First-principles data

Formula & Space group & Case & Method & Largest spin moment on one atom [μB] \\
\hline
VO₂ & P4₂/mnm & lattice parameters set to SnO₂ values & LAK & 1.176 \\
CrMn4In & P63mc & - & GGA-PBE & 2.130 \\
HfVO₄ & Pmc2₁ & - & HSEsol & 0.771 \\
MnInAlO₄ & Imma & - & r²SCAN & 4.490 \\